crystal; space group; case; functional; result
Cs2NaSmCl6; Fm-3m; electrons; r²SCAN+SOC; "Seebeck coefficient S at T = 900 K and doping concentration 1e+18 cm⁻³ -779 μV/K; Seebeck coefficient S at T = 900 K and doping concentration 1e+19 cm⁻³ -581 μV/K; Seebeck coefficient S at T = 900 K and doping concentration 1e+20 cm⁻³ -383 μV/K; Seebeck coefficient S at T = 900 K and doping concentration 1e+21 cm⁻³ -190 μV/K"
scandium niobate; C2/m, monoclinic; electrons in the conduction band; r²SCAN+SOC; "Seebeck coefficient S at T = 900 K and doping concentration 1e+18 cm⁻³ -662 μV/K; Seebeck coefficient S at T = 900 K and doping concentration 1e+19 cm⁻³ -464 μV/K; Seebeck coefficient S at T = 900 K and doping concentration 1e+20 cm⁻³ -270 μV/K; Seebeck coefficient S at T = 900 K and doping concentration 1e+21 cm⁻³ -98 μV/K"
α-PbO2-type magnesium fluoride; -; electrons in the conduction band; r²SCAN+SOC; "Seebeck coefficient S at T = 900 K and doping concentration 1e+18 cm⁻³ -555 μV/K; Seebeck coefficient S at T = 900 K and doping concentration 1e+19 cm⁻³ -358 μV/K; Seebeck coefficient S at T = 900 K and doping concentration 1e+20 cm⁻³ -173 μV/K"
chalcopyrite BeSiN2; I-42d; holes; HSE06+SOC; "Seebeck coefficient S at T = 900 K and doping concentration 1e+18 cm⁻³ 834 μV/K; Seebeck coefficient S at T = 900 K and doping concentration 1e+19 cm⁻³ 635 μV/K; Seebeck coefficient S at T = 900 K and doping concentration 1e+20 cm⁻³ 437 μV/K; Seebeck coefficient S at T = 900 K and doping concentration 1e+21 cm⁻³ 243 μV/K"